Computed values

Q: What does HSE06 give for a neutral Au self-interstitial (Au(i)) in Sr2AuZn3 (space group Fmmm) (36-atom cell, from the pure elements) (remark: doubtful: it includes the strain energy of another functional's geometry)?
A: The energy of formation is 0.3 eV.

Task: estimate the r2SCAN result for a neutral Pt monovacancy (V(Pt)) (4-fold site) in La2Pt3AgGe4 (space group P-4m2) (30-atom cell, from the pure elements).
Answer: energy of formation 1.8 eV

Task: estimate the r2SCAN result for a neutral Nb vacancy in NbVF6 (space group Fm-3m) (32-atom cell, from the pure elements) (remark: not the ground state; doubtful: the run may have ended in a false, metastable or unconverged electronic or spin state).
Answer: energy of formation 4.6 eV

Q: What does HSE06 give for a neutral Zr vacancy (15-fold site) in Zr3ZnN (space group Cmcm) (30-atom cell, from the pure elements) (remark: doubtful: it includes the strain energy of another functional's geometry)?
A: The energy of formation is 3.6 eV.

Task: estimate the HSE06 result for a neutral C monovacancy (V(C)) (site 1 of 2) in Zr4C3P (space group P63/mmc) (48-atom cell, from the pure elements) (remark: doubtful: it includes the strain energy of another functional's geometry).
Answer: energy of formation 1.6 eV

Q: What does MS-PBEl give for a neutral Ni monovacancy (V(Ni)) (site 2 of 2) in RuNi3Si8 (space group Fmmm) (24-atom cell, from the pure elements) (remark: doubtful: it includes the strain energy of another functional's geometry)?
A: The energy of formation is 2.2 eV.

Task: estimate the LDA result for a neutral Cd interstitial in Cd5HgSSe5 (space group R3) (24-atom cell, from the pure elements) (remark: doubtful: it includes the strain energy of another functional's geometry).
Answer: energy of formation 0.4 eV

Task: estimate the HSE06 result for a neutral Sn-on-Ag antisite (site 6 of 7) in AuAg12Sn3 (space group Amm2) (32-atom cell, from the pure elements) (remark: doubtful: it includes the strain energy of another functional's geometry).
Answer: energy of formation 0.1 eV

Task: estimate the r2SCAN+rVV10 result for a neutral S vacancy (next to 1 Ge and 2 Sb) in Ge2SbS3 (space group P-1) (36-atom cell, from the pure elements).
Answer: energy of formation 1.6 eV

Q: What does SevenNet-l3i5 (machine-learned potential) give for a neutral Zn monovacancy (V(Zn)) in Sc4Rh2CuZn (space group R-3m) (32-atom cell, from the pure elements)?
A: The energy of formation is 0.7 eV.

Q: What does PBEsol give for a neutral C interstitial (C(i)) in Ba2ScPbO6 (space group Fm-3m) (30-atom cell, from the pure elements)?
A: The energy of formation is -3.1 eV.

Task: estimate the r2SCAN result for a neutral Zr-on-Ir antisite in Zr3IrN (space group Cmcm) (30-atom cell, from the pure elements).
Answer: energy of formation 3.2 eV

Q: What does MACE-MPA-0 (machine-learned potential) give for a neutral H interstitial in HfTiBr6 (space group P-31m) (24-atom cell, from the pure elements) (remark: doubtful: it includes the strain energy of another functional's geometry)?
A: The energy of formation is 1.0 eV.

Q: What does rVV10 give for neutral antisite P on the Sb sublattice (P(Sb)) in Al7P4Sb3 (space group R3) (42-atom cell, from the pure elements) (remark: doubtful: it includes the strain energy of another functional's geometry)?
A: The energy of formation is -1.1 eV.

Task: estimate the r2SCAN-L result for a neutral Sb monovacancy (V(Sb)) (4-fold site) in Sr2Ni4SnSb3 (space group P-4m2) (30-atom cell, from the pure elements) (remark: doubtful: it includes the strain energy of another functional's geometry).
Answer: energy of formation 1.8 eV

Q: What does SevenNet-0 (machine-learned potential) give for a neutral N vacancy (site 1 of 2) in In3NP2 (space group Cm) (36-atom cell, from the pure elements)?
A: The energy of formation is 0.0 eV.

Task: estimate the PBEsol result for a neutral O monovacancy (v(O)) in a sheet of VOF3 (40-atom cell, from the pure elements).
Answer: energy of formation 2.9 eV

Task: estimate the PET-OMAD-S (machine-learned potential) result for a neutral Sn self-interstitial (Sn(i)) in Cu6SnO8 (space group Fm-3m) (30-atom cell, from the pure elements).
Answer: energy of formation 0.8 eV

Q: What does r2SCAN give for neutral antisite Sc on the Ga sublattice (Sc(Ga)) (next to 5 Ga, 5 Ni and 2 Sc) in ScNi5Ga7 (space group C2) (26-atom cell, from the pure elements)?
A: The energy of formation is 0.2 eV.

Task: estimate the LDA result for a neutral Se monovacancy (V(Se)) (next to 1 Sn and 2 Ti) in a sheet of ZrTi2SnSe8 (24-atom cell, from the pure elements) (remark: doubtful: it includes the strain energy of another functional's geometry).
Answer: energy of formation 0.7 eV

Q: What does r2SCAN give for a neutral Co monovacancy (V(Co)) in Co2Pt (space group I4/mmm) (27-atom cell, Pt-rich) (remark: doubtful: it includes the strain energy of another functional's geometry)?
A: The energy of formation is 1.1 eV.

Task: estimate the r2SCAN result for a neutral As-on-P antisite (site 5 of 6) in Nb4AsP3 (space group Cm) (32-atom cell, from the pure elements).
Answer: energy of formation 0.7 eV

Q: What does r2SCAN+SOC give for a neutral H interstitial (H(i)) in YPt9Ga2 (space group P4/mmm) (24-atom cell, from the pure elements) (remark: doubtful: it includes the strain energy of another functional's geometry)?
A: The energy of formation is 0.1 eV.

Task: estimate the r2SCAN result for a neutral Cs monovacancy (V(Cs)) in Cs2CdNiF6 (space group Fm-3m) (30-atom cell, from the pure elements) (remark: not the ground state; doubtful: the run may have ended in a false, metastable or unconverged electronic or spin state).
Answer: energy of formation 5.7 eV